crystal  symmetry  system  method  remark  result
Ni7Ag  Fm-3m  Co substituting for Ni (next to 2 Ag and 10 Ni), 3.57% Co  BLYP  -  near-Fermi-level density of states (DOS, window half-width ≈ 0.4 eV) 1.466 states/eV per atom; electron spin polarization in an energy window around EF -61.71 %; maximum local spin moment 1.742 μB
cubic LiPdGa₂  Fm3̄m  -  WC  -  near-Fermi-level density of states (DOS, window half-width ≈ 0.4 eV) 0.240 states/eV per atom
WMo2  P-3m1  -  DFT-PBEsol  -  near-Fermi-level density of states (DOS, window half-width ≈ 0.4 eV) 0.583 states/eV per atom
orthorhombic AgCu₅Sn₂  Amm2  substitutional Au on the Cu site (site 1 of 3), 20% Au-doped  DFT-PBEsol  -  near-Fermi-level density of states (DOS, window half-width ≈ 0.4 eV) 0.270 states/eV per atom
trigonal TaWSe₂Te₂  P3m1  at a (0001) biaxial strain of +2%  DFT (LDA)  doubtful  near-Fermi-level density of states (DOS, window half-width ≈ 0.4 eV) 0.413 states/eV per atom
tetragonal Ba₃Mo₂O₇  I4/mmm  neutral missing Ba atom (9-fold site), 24 atoms per supercell  DFT-PBEsol  doubtful  near-Fermi-level density of states (DOS, window half-width ≈ 0.4 eV) 0.314 states/eV per atom
lautite (CuAsS)  Pnma  substitutional P on the S site, 1 of 8 replaced  DFT-PBE  -  near-Fermi-level density of states (DOS, window half-width ≈ 0.4 eV) 0.166 states/eV per atom
trigonal WMoAl₁₀  P312  substitutional Ga on the Al site (site 2 of 5), 1 of 30 replaced  DFT-PBE  -  near-Fermi-level density of states (DOS, window half-width ≈ 0.4 eV) 0.187 states/eV per atom
trigonal GeSiCSn  P3m1  -  r2SCAN+rVV10  -  near-Fermi-level density of states (DOS, window half-width ≈ 0.4 eV) 0.058 states/eV per atom
rhombohedral Zr₂MoRh₃  R3̄m  substitutional Hf on the Zr site, -1.5% equibiaxial strain in (0001) ∥ cubic {111}, replacing 1 in every 8  DFT-PBE  -  near-Fermi-level density of states (DOS, window half-width ≈ 0.4 eV) 0.907 states/eV per atom
trigonal In₂GaSeS₃  P3m1  substitutional Cd on the In site (6-fold site), 1 of 8 replaced  r2SCAN+D3(BJ)  -  near-Fermi-level density of states (DOS, window half-width ≈ 0.4 eV) 0.318 states/eV per atom
LaPt3Si  Pm  neutral Si vacancy, 30-atom cell  DFT-PBE  -  near-Fermi-level density of states (DOS, window half-width ≈ 0.4 eV) 0.396 states/eV per atom
rhombohedral In₂NAs  R3m  neutral missing In atom (3-fold site), 52 atoms per supercell  DFT-PBEsol  -  near-Fermi-level density of states (DOS, window half-width ≈ 0.4 eV) 0.192 states/eV per atom
trigonal TaWS₃Se  P3m1  substitutional Nb on the Ta site, 11.1% Nb-doped  DFT-PBE  doubtful: the cells may differ in a second way, such as a distortion that only some of them made, so their differences needn't come from the stated change  near-Fermi-level density of states (DOS, window half-width ≈ 0.4 eV) 0.321 states/eV per atom
trigonal VSi₃C₄  P3m1  neutral missing Si atom (site 2 of 3), 32 atoms per supercell  DFT-PBEsol  -  near-Fermi-level density of states (DOS, window half-width ≈ 0.4 eV) 0.317 states/eV per atom; electron spin polarization in an energy window around EF 10.83 %; cell spin magnetic moment 1.538 μB; maximum local spin moment 0.335 μB
NbMoB4  P6/mmm  Ta substituting for Nb, 1 in 4  vdW-DF-C09  -  near-Fermi-level density of states (DOS, window half-width ≈ 0.4 eV) 0.379 states/eV per atom
face-centered cubic copper  -  substitutional Au impurity, 1 of 27 replaced  DFT-PBEsol  doubtful: the k-mesh, or the interpolation on it, may be too coarse  near-Fermi-level density of states (DOS, window half-width ≈ 0.4 eV) 0.295 states/eV per atom
ZrMoS4  Pmma  -  rSCAN  -  near-Fermi-level density of states (DOS, window half-width ≈ 0.4 eV) 0.502 states/eV per atom
Si2GeSn  P3m1  Bi substituting for Sn (next to 3 Ge and 1 Si), 25% Bi  DFT-r2SCAN  doubtful  near-Fermi-level density of states (DOS, window half-width ≈ 0.4 eV) 0.220 states/eV per atom
cubic Li₂MgPb  Fm3̄m  -  SCAN  doubtful  near-Fermi-level density of states (DOS, window half-width ≈ 0.4 eV) 0.207 states/eV per atom
AuAg9In2  P4/mmm  -  DFT (LDA)  -  near-Fermi-level density of states (DOS, window half-width ≈ 0.4 eV) 0.295 states/eV per atom
trigonal TaWS₄  P3̄m1  substitutional As on the S site (site 4 of 4), 12.5% As-doped  DFT-r2SCAN  -  near-Fermi-level density of states (DOS, window half-width ≈ 0.4 eV) 0.334 states/eV per atom
CaBi2Pb  P4/mmm  Ag substituting for Pb, 12.5% Ag  DFT-PBEsol  -  near-Fermi-level density of states (DOS, window half-width ≈ 0.4 eV) 0.478 states/eV per atom
MgZn2-type HfAl₂  -  neutral missing Hf atom, 36 atoms per supercell  DFT-r2SCAN  -  near-Fermi-level density of states (DOS, window half-width ≈ 0.4 eV) 0.324 states/eV per atom
hexagonal molybdenum mononitride  P6₃/mmc  substitutional Sb on the Mo site (site 2 of 2), 1 of 16 replaced  WC  -  near-Fermi-level density of states (DOS, window half-width ≈ 0.4 eV) 0.411 states/eV per atom
tetragonal LiPd₂Tl  I4/mmm  -  LAK  -  near-Fermi-level density of states (DOS, window half-width ≈ 0.4 eV) 0.268 states/eV per atom
monoclinic PdNi₃Si₄  Pm  -  DFT-PBEsol  -  near-Fermi-level density of states (DOS, window half-width ≈ 0.4 eV) 0.298 states/eV per atom
orthorhombic LaBi₂  Cmce  substitutional Zr on the La site, 1 of 8 replaced  DFT-PBE  -  near-Fermi-level density of states (DOS, window half-width ≈ 0.4 eV) 0.410 states/eV per atom
tetragonal WGeSi  I4mm  -  DFT-PBEsol  -  near-Fermi-level density of states (DOS, window half-width ≈ 0.4 eV) 0.198 states/eV per atom
In₂AsBi  -  two-dimensional (2D) nanosheet  DFT-r2SCAN  -  near-Fermi-level density of states (DOS, window half-width ≈ 0.4 eV) 0.242 states/eV per atom
orthorhombic Nb₂Al₅Ga  C222  -  DFT-PBE  -  near-Fermi-level density of states (DOS, window half-width ≈ 0.4 eV) 0.168 states/eV per atom; mixing energy relative to NbGa₃ and NbAl₃ in the I4/mmm structure 0.356 meV per atom
hexagonal CSi₅  P6̄m2  substitutional B on the Si site (site 1 of 5), 3.33% B-doped  DFT-r2SCAN  -  near-Fermi-level density of states (DOS, window half-width ≈ 0.4 eV) 0.086 states/eV per atom